According to DFT (PBE), orthorhombic Fe$_{7}$Pd (space group Cmmm) (-1% uniaxial strain along [100]) has a net moment of 2.14 μB per atom.
At the r2SCAN meta-GGA level, monoclinic Cr$_{2}$Ti$_{2}$O$_{7}$ (space group C2/m) shows a net moment of 0.00 μB per atom.